Simulation summary

Calculations on Rh2CaBaO8 (C2, monoclinic) with DFT (r2SCAN) yield a net magnetic moment μ of 0.17 μB per atom. With HSE06+D3(BJ), we obtain for VTiHfTe6 (P3m1, trigonal) a net magnetic moment μ of 0.15 μB per atom. Calculations on RbMnBi (P4/nmm) with hybrid DFT (HSE06) yield a net magnetic moment μ of 0.00 μB per atom. With rSCAN, we obtain for Ga5CoFe4 (P4/mmm, tetragonal) a net magnetic moment μ of 0.83 μB per atom. With DFT-PBEsol, we obtain for MnNiGa4 (P4/mmm) a net magnetic moment μ of 0.35 μB per atom. With SOGGA, we obtain for Ni2CoFeMn2 (P3m1, trigonal) (constrained to the Mn2FePtNi2 lattice) a net magnetic moment μ of 2.08 μB per atom. Calculations on TlMoF6 (R-3, rhombohedral) with MS-B86bl yield a net magnetic moment μ of 0.12 μB per atom. With MS-PBEl, we obtain for Mn2Y2CSi2 (C2/m, monoclinic) (magnetic ordering: ferromagnetic) a net magnetic moment μ of 0.31 μB per atom. With DFT-PBEsol, we obtain for Co3FeV2 (C2, monoclinic) a net magnetic moment μ of 0.55 μB per atom. Calculations on CrSb3Se6S2 (C2/m) with rev-vdW-DF2 yield a net magnetic moment μ of 0.15 μB per atom. With r2SCAN+SOC, we obtain for L12 GaFe3 a net magnetic moment μ of 1.79 μB per atom. With WC, we obtain for W6CoMn2Ni3 (P4mm) a net magnetic moment μ of 0.28 μB per atom. With DFT (LDA), we obtain for FeUAs2 (P4/nmm, tetragonal) (ε_[100] = +1%, uniaxial) a net magnetic moment μ of 0.00 μB per atom. With DFT (r2SCAN), we obtain for LiNi3 (I4/mmm, tetragonal) a net magnetic moment μ of 0.38 μB per atom. With DFT-PBEsol, we obtain for PtCo4V2GeSi4 (I4mm, tetragonal) a net magnetic moment μ of 0.16 μB per atom. Calculations on Ni6Pt4Co3Fe (Pm, monoclinic) with r2SCAN+rVV10 yield a net magnetic moment μ of 1.04 μB per atom.